Crystal, Symmetry, Case, Functional, Remark, Result
Sr4N2FI, R-3m, -, AM05, doubtful, hole mass (harmonic mean over directions) 2.786 m_e
Ti2BN, Cmcm, uniaxial [010] strain of -1.5%, r2SCAN meta-GGA, -, volume 10 Å³ per atom
CrNi2Al, P42/mmc, -, DFT (PBEsol), -, formation energy -0.2 eV per atom
Pb2ZnWO6, I4/m, under an applied pressure of 6 GPa, HSE06 hybrid DFT, -, calculated smallest direct gap 3.617 eV